First-principles data

r2SCAN gives KBiS2 (R-3m, No. 166) a mean electron mass of 0.27 m_e. PBEsol predicts that ordered Ge0.375Si0.625 (P-4m2, No. 115) has a bulk modulus of 84 GPa.